Simulation summary

We ran r2SCAN+rVV10 on ML SnSe (structure type: SnS) (uniform polarization reversal at fixed lattice, s is the path length over all atoms) (remark: not checked against measurements) and found that its metal-atom polar displacement along the armchair axis (s = 0.1 Å) is 0.30 Å, its metal-atom polar displacement along the armchair axis (s = 0.19 Å) is 0.24 Å, its metal-atom polar displacement along the armchair axis (s = 0.31 Å) is 0.15 Å, its metal-atom polar displacement along the armchair axis (s = 0.41 Å) is 0.07 Å and its metal-atom polar displacement along the armchair axis (s = 0.57 Å) is 0.00 Å.